DFT results

BaPbGa2S6 (P1) by r2SCAN -> theoretical density 4.42 g/cm3, E_compound − E_competing phases 129 meV/atom, E_coh 3.81 eV/atom
tetragonal Ti₄VSi₃ (I4/mcm) by PBEsol, fully quasi-harmonic -> direction-averaged CLTE (PBEsol, full QHA, T = 300 K) 7.9 ×10⁻⁶ K⁻¹
tetragonal Ra₂LaTaO₆ (I4/m) by HSE06 -> V/N 17 Å³/atom
G-phase Ta₆Ni₁₆Si₇ by PBEsol, quasi-harmonic to first order -> average linear thermal expansion coefficient at 300 K (PBEsol) 8.4 ×10⁻⁶ K⁻¹, average linear thermal expansion coefficient from 300 to 1000 K calculated with PBEsol 9.2 ×10⁻⁶ K⁻¹, PBEsol Grüneisen parameter γ at 300 K 1.94, PBEsol thermal pressure coefficient at 300 K 6.13 MPa/K
Eu6Pb2NF (Fm-3m) by r2SCAN -> K0 45 GPa
monoclinic LiCoFeO₃ (C2/m) by r2SCAN+U -> V/N 9 Å³/atom
cubic LiF (Pm-3n), ISPIN = 1 by PBE -> E_form -2.9 eV/atom [measured: LiF (Fm-3m): formation enthalpy -616 kJ/mol (298 K)]
monoclinic HfGeS₃ (P2₁/m) by HSE06+D3 -> calculated energy band gap 1.2 eV
trigonal GeAs₄Te₇ (P-3m1) by HSE06 -> calculated energy band gap 0.4 eV
monoclinic Sr(OH)₂·2H₂O (Cm) by r2SCAN -> E_form -1.4 eV/atom
orthorhombic NaTlF₂ (Pbcm) by r2SCAN -> E_form -2.3 eV/atom
hexagonal AuIn₂ (P6₃/mmc) by r2SCAN -> calculated energy band gap 0.0 eV [measured: AuIn2 (Fm-3m): band gap 0 eV (a metal, no gap)]